interstitial O at the Σ5 (210)[001] symmetric tilt grain boundary in fcc Cu, GB doped with 1 O per 0.14 nm², tension along z (GB normal) at 0 K, εxx = εyy = 0, 30-site bicrystal, min. width 3.6 Å, inter-GB distance 12 Å, εzz referred to the undoped bicrystal length, σzz > 0 for tension
functional: RPBE
remark: not fully relaxed; a rearranged structure's, as it has already given way in part
normal stress at 12.75% strain: 4.7 GPa
normal stress at 13.5% strain: 4.5 GPa
normal stress at 15% strain: 5.0 GPa

clean Mo(110), reaction NMe3 → C3H8N* + H* (by C-H scission; NMe3 = trimethylamine), supercell area 1.12 nm², p_gas = 10 Pa
functional: transition-state theory on rev-vdW-DF2//r2SCAN+rVV10
remark: this method missed its lab check on sticking probabilities; assumes that the H is carried off
log10 of net reaction events per site per second at 150 °C, disregarding competing reactions: 4.5
log10 of net reaction events per site per second at 250 °C, disregarding competing reactions: 4.5
log10 of net reaction events per site per second at 350 °C, disregarding competing reactions: 4.4
log10 of net reaction events per site per second at 450 °C, disregarding competing reactions: 4.2

MeOH adsorbed on α-quartz SiO2(0001) with 9.7 geminal silanols per nm², molecular adsorption, coverage 0.70 nm⁻²
functional: r2SCAN+rVV10
remark: this method missed its lab check
adsorption energy E_ads (negative = exothermic): -0.65 eV

elemental silicon, tantalum in an interstitial position (Ta_i), minimum-energy configuration at every charge state
functional: DFT-HSE06
remark: the spin is unsure
(2+/+) thermodynamic transition level above the valence band edge: 0.27 eV
pressure derivative of the (+2/+1) level position above the valence-band maximum: -16 meV/GPa
pressure coefficient of the depth of the (+2/+1) charge transition level below the conduction band edge: -2 meV/GPa
measured: Si (Fd-3m): defect level above the valence band = 0.19 eV (for Ta, double donor, probably interstitial)